DFT results

Hg<sub>2</sub>PdAg<sub>2</sub>Cl<sub>8</sub> (C2/m)
functional: r2SCAN+rVV10
average Ag-site bond length (10 nearest neighbors): 3.011 Å